Calculated properties

Q: What does HSE06-D3(BJ)//r²SCAN+rVV10 give for tricarbonyl(2,3-dimethylbutadiene)ruthenium adsorbed on hydroxylated h-La2O3(0001) with 10.0 OH nm⁻² (1.20 nm² surface unit cell) (remark: not checked against measurements; the slab has a lower form; the surface has many forms, and lower ones may exist)?
A: The E_ads of the molecule (negative = bound) is -1.03 eV.

Task: estimate the transition-state theory on optB88-vdW//r²SCAN+rVV10 result for tetrakis(dimethylamido)hafnium adsorbed on a full inhibitor layer of (dimethylamino)trimethylsilane (bound by SiMe3(NMe2) + H* → SiC3H9* + C2H7N; 2.3 per nm²) on rutile SnO2(110) with 4.7 nm⁻² terminal OH and 4.7 nm⁻² bridging OH (1.29 nm² surface unit cell) (remark: not checked against measurements; sensitive to the slab's thickness; with estimated vibrations).
Answer: common logarithm of k_des in s⁻¹ for the molecularly adsorbed species leaving intact at 150 °C 10.4 and common logarithm of k_des in s⁻¹ for the molecularly adsorbed species leaving intact at 250 °C 12.1